Relaxed structures from a DFT study of these cases:
- the Cu-O pair (Cu on Ru's site and interstitial O) in RuAl (Pm-3m); CsCl type structure, 108-site supercell
- Cu on Ru's site in RuAl (Pm-3m); CsCl type structure, 108-site supercell
- interstitial O in RuAl (Pm-3m); CsCl type structure, 108-site supercell

They can include metastable forms, forms that only their symmetry keeps from distorting, and reference structures, such as a clean host or a free molecule. Many lattices were held, and may come from another functional. Learned potentials proposed many of the starting structures, and made any amorphous part.

A supercell with Cu in place of Ru and interstitial O (54 Al, 1 Cu, 1 O and 53 Ru atoms), relaxed in r2SCAN:
109
Lattice="8.9484 0 8.9484 0 8.9484 8.9484 -8.9484 0 8.9484" pbc="T T T"
Ru -0.006 0 0.006
Ru -2.962 0 2.962
Ru -0.03 0 2.989
O -4.459 0 4.459
Al -1.473 1.546 4.47
Al 1.492 1.483 4.476
Ru -2.928 0 5.996
Ru -0.029 0 5.961
Ru 2.98 0 5.969
Ru -2.966 3 5.986
Ru 0.014 2.989 5.968
Ru 2.98 2.983 5.968
Cu -6.09 0 6.09
Al -4.434 1.545 7.494
Al -1.477 1.513 7.468
Al 1.496 1.476 7.453
Al 4.472 1.483 7.457
Al -1.484 4.482 7.455
Al 1.482 4.477 7.466
Ru -5.961 0 8.891
Ru -2.973 0 8.922
Ru 0.003 0 8.945
Ru 0.003 2.982 8.946
Ru 2.98 2.989 8.934
Ru 2.987 0 8.977
Ru 5.96 0 8.978
Ru -5.969 2.983 8.956
Ru -2.97 2.997 8.964
Ru -0.018 5.951 8.967
Ru 2.98 5.966 8.956
Al -7.459 1.481 10.436
Al -4.473 1.482 10.425
Al -1.49 1.48 10.438
Al 1.48 1.513 10.425
Al 4.478 1.546 10.421
Al 7.46 1.511 10.437
Al -4.481 4.466 10.438
Al -1.489 4.463 10.437
Al 1.493 4.482 10.432
Al 4.467 4.482 10.438
Al -1.488 7.437 10.437
Al 1.489 7.468 10.436
Ru -5.971 0 11.916
Ru -2.978 0 11.927
Ru 0.026 0 11.922
Ru 2.953 0 11.876
Ru -8.936 2.991 11.931
Ru -5.968 2.97 11.934
Ru -2.985 2.968 11.934
Ru -0.015 2.997 11.919
Ru 2.963 3 11.915
Ru 5.986 3.018 11.911
Ru -2.963 5.931 11.911
Ru 0.012 5.957 11.931
Ru 2.981 5.979 11.934
Al -4.479 1.476 13.427
Al -1.477 1.482 13.422
Al 1.454 1.545 13.383
Al 4.486 1.791 13.411
Al -4.482 4.445 13.43
Al -7.455 4.481 13.427
Al -1.49 4.466 13.43
Al 1.493 4.467 13.427
Al 4.467 4.504 13.43
Al 7.459 4.482 13.43
Al -4.463 7.157 13.411
Al -1.473 7.403 13.418
Al 1.492 7.466 13.425
Al 4.469 7.472 13.427
Ru -2.968 0 14.92
Ru 0.057 0 14.91
Ru 2.953 2.936 14.944
Ru -2.986 2.97 14.916
Ru -0.008 2.983 14.917
Ru -2.966 5.948 14.934
Ru -5.996 6.012 14.944
Ru 0.014 5.959 14.916
Ru 2.98 5.965 14.917
Ru 5.963 5.979 14.916
Ru 8.941 5.966 14.917
Al -1.487 1.481 16.408
Al -4.479 4.481 16.404
Al -1.484 4.467 16.404
Al 1.482 4.472 16.414
Al 4.469 4.467 16.404
Al -4.434 7.403 16.443
Al -1.477 7.435 16.417
Al 1.496 7.472 16.401
Al 4.472 7.466 16.405
Al 7.461 7.468 16.408
Al 1.427 1.541 16.469
Al -7.521 7.408 16.469
Ru -2.982 2.991 17.885
Ru -0.018 2.998 17.915
Ru -2.97 5.951 17.912
Ru 0.003 5.967 17.894
Ru 2.98 5.959 17.882
Ru 5.966 5.957 17.885
Al -1.489 4.486 19.386
Al 1.493 4.467 19.381
Al 1.48 7.435 19.374
Al 4.478 7.403 19.37
Al -4.473 7.467 19.374
Al -1.49 7.469 19.387
Ru 2.963 5.948 20.863
Ru -2.985 5.98 20.882
Ru -0.015 5.951 20.867
Al 1.454 7.403 22.331
Al -1.477 7.467 22.37

A supercell with Cu in place of Ru and interstitial O (54 Al, 1 Cu, 1 O and 53 Ru atoms), relaxed in r2SCAN:
109
Lattice="8.9484 0 8.9484 0 8.9484 8.9484 -8.9484 0 8.9484" pbc="T T T"
Ru 0.01 0.005 2.983
Ru -0.004 2.973 2.981
Al -1.495 1.499 4.477
Al 1.491 1.478 4.481
Ru -3.017 0.03 5.991
Ru -0.007 0.004 5.97
Ru -0.002 2.975 5.971
Ru 2.96 2.969 5.988
Al -4.445 1.535 7.497
Al -1.486 1.502 7.469
Al 1.485 1.475 7.464
Al 4.467 1.478 7.457
Al -1.492 4.489 7.451
Al 1.485 4.474 7.464
Ru -5.972 0.005 8.896
Ru 5.965 0.005 8.939
Ru 0.003 2.988 8.945
Ru 0.002 8.944 8.946
Ru -2.98 0.006 8.952
Ru 2.979 0.004 8.956
Ru -2.968 2.992 8.954
Ru 2.978 2.975 8.95
Ru 5.967 2.973 8.952
Ru -2.988 5.97 8.971
Ru -0.012 5.955 8.961
Al -7.465 1.478 10.419
Al -4.479 1.48 10.425
Al -1.477 1.474 10.426
Al 1.479 1.502 10.435
Al 4.471 1.499 10.443
Al 7.468 1.494 10.429
Al -4.48 4.432 10.428
Al -1.487 4.464 10.436
Al 1.497 4.489 10.44
Al 4.466 4.481 10.433
Al 1.493 7.446 10.432
Al -1.484 7.479 10.432
Ru -0.004 0.006 11.928
Ru 5.985 0.031 11.912
Ru -2.961 2.945 11.91
Ru -5.99 2.95 11.913
Ru -0.006 2.992 11.917
Ru 2.979 2.992 11.93
Ru 5.982 3.009 11.915
Ru -2.947 5.964 11.895
Ru -0.023 5.97 11.937
Ru 2.978 5.969 11.928
Ru 2.979 8.937 11.916
Ru 2.957 0.03 11.965
Al -4.479 1.439 13.427
Al -1.477 1.48 13.428
Al 1.452 1.535 13.393
Al 4.511 1.565 13.385
Al -4.468 4.143 13.417
Al -7.475 4.439 13.422
Al -1.479 4.432 13.429
Al 1.489 4.475 13.425
Al 4.471 4.477 13.425
Al 7.464 4.481 13.43
O -4.47 5.949 13.418
Al -1.486 7.503 13.426
Al 1.492 7.455 13.428
Al 4.469 7.455 13.428
Al -4.455 7.757 13.404
Ru 0.053 0.005 14.92
Cu 2.959 0.035 14.938
Ru 2.982 2.942 14.915
Ru -2.965 2.95 14.939
Ru 0.008 2.98 14.919
Ru 5.967 2.992 14.918
Ru -8.923 5.968 14.913
Ru -5.991 6.013 14.94
Ru -2.954 5.968 14.948
Ru -0.023 5.97 14.911
Ru 2.978 5.956 14.919
Ru 5.968 5.969 14.918
Ru 2.979 8.938 14.918
Ru 5.981 8.937 14.918
Al -1.471 1.478 16.413
Al 1.455 1.532 16.442
Al -4.473 4.439 16.423
Al -1.484 4.462 16.407
Al 1.495 4.481 16.402
Al 4.472 4.475 16.408
Al -7.497 7.436 16.445
Al 1.497 7.447 16.4
Al 7.465 7.446 16.404
Al -1.491 7.471 16.414
Al 4.469 7.455 16.405
Al -4.44 7.46 16.457
Ru -0.01 2.999 17.906
Ru 2.978 2.98 17.889
Ru -5.965 5.968 17.872
Ru -2.972 5.954 17.887
Ru 0.004 5.968 17.893
Ru 2.986 5.97 17.919
Ru 0.005 8.941 17.892
Al -1.489 4.487 19.385
Al 1.489 4.462 19.381
Al -4.478 7.455 19.374
Al -1.49 7.451 19.387
Al 1.483 7.471 19.388
Al 4.471 7.503 19.383
Ru -2.981 5.969 20.877
Ru 0.01 5.954 20.869
Ru 2.949 5.968 20.851
Ru -2.981 8.936 20.878
Al 1.44 7.46 22.337
Al -1.477 7.455 22.375

A supercell with Cu in place of Ru and interstitial O (54 Al, 1 Cu, 1 O and 53 Ru atoms), relaxed in r2SCAN:
109
Lattice="8.9484 0 8.9484 0 8.9484 8.9484 -8.9484 0 8.9484" pbc="T T T"
Ru -2.977 0 2.99
Ru 0.03 0 2.988
Ru 2.949 0 3.007
Ru -0.003 2.985 2.99
Al -1.497 1.479 4.477
Al 1.487 1.503 4.489
Ru 2.984 0 5.94
Cu -5.972 0 5.98
Ru -3.034 0 5.983
Ru -0.011 0 5.966
Ru 0.004 2.975 5.968
Al -1.493 1.503 7.445
Al 4.467 1.477 7.445
Al -1.482 4.483 7.442
Al 1.484 4.473 7.446
Al 1.495 1.47 7.453
Al -4.445 1.561 7.472
Ru -8.924 0 8.947
Ru -5.996 0 8.853
Ru -2.95 0 8.917
Ru 5.967 0 8.941
Ru -2.954 3.019 8.938
Ru 0.01 2.984 8.941
Ru 2.98 2.966 8.941
Ru 5.965 2.964 8.942
Ru 2.964 5.941 8.926
Ru -0.027 0 8.95
Ru 2.977 0 8.956
Ru -0.017 5.951 8.954
O -4.465 0 10.443
Al -7.469 1.53 10.431
Al -1.477 1.531 10.442
Al 1.489 1.483 10.45
Al 7.466 1.478 10.44
Al -4.475 1.809 10.443
Al 4.468 4.429 10.439
Al -4.481 4.519 10.439
Al -1.488 4.482 10.438
Al 1.495 4.467 10.437
Al 1.48 7.419 10.431
Al -1.483 7.471 10.44
Al 4.47 1.479 10.45
Ru -0.025 0 11.93
Ru -0.006 3.002 11.923
Ru 2.98 2.971 11.935
Ru 5.982 2.983 11.922
Ru -2.966 5.965 11.922
Ru -0.003 5.963 11.938
Ru -2.952 0 11.968
Ru 2.977 0 11.991
Ru -5.989 3.009 11.956
Ru -2.964 3.012 11.958
Ru 2.96 5.939 11.956
Ru 5.985 5.937 11.958
Al -4.479 1.533 13.443
Al -1.476 1.505 13.434
Al 1.452 1.517 13.385
Al 4.511 1.518 13.395
Al -7.465 4.492 13.436
Al -4.478 4.49 13.43
Al -1.48 4.485 13.442
Al 1.484 4.457 13.436
Al 4.471 4.459 13.43
Al 7.468 4.463 13.442
Al -4.438 7.431 13.395
Al 1.487 7.445 13.438
Al 4.47 7.416 13.443
Al -1.497 7.469 13.425
Ru -2.975 0 14.889
Ru 0.054 0 14.911
Ru 2.979 2.933 14.905
Ru -5.97 2.998 14.923
Ru -2.983 2.984 14.924
Ru 0.002 2.977 14.916
Ru 5.968 2.987 14.909
Ru -5.97 6.015 14.905
Ru -2.981 5.962 14.909
Ru 0.004 5.974 14.917
Ru 2.978 5.95 14.923
Ru 5.966 5.964 14.924
Al -1.482 1.474 16.401
Al 1.455 1.533 16.429
Al -4.477 4.475 16.399
Al -1.482 4.465 16.39
Al 1.484 4.475 16.394
Al 4.472 4.474 16.399
Al -7.494 7.415 16.429
Al -4.445 7.387 16.42
Al -1.493 7.445 16.394
Al 1.495 7.478 16.401
Al 4.467 7.471 16.394
Al 7.467 7.474 16.401
Ru -0.017 2.997 17.903
Ru 2.964 3.007 17.875
Ru -2.954 5.929 17.887
Ru 0.01 5.965 17.889
Ru 2.98 5.982 17.889
Ru 5.965 5.984 17.89
Al -1.488 4.466 19.386
Al 1.495 4.482 19.386
Al -4.475 7.14 19.391
Al -1.477 7.417 19.391
Al 1.489 7.465 19.398
Al 4.47 7.47 19.399
Ru -0.006 5.946 20.871
Ru 2.98 5.977 20.884
Al 1.452 7.432 22.333
Al -1.476 7.443 22.382
Ru 0.002 5.972 23.864
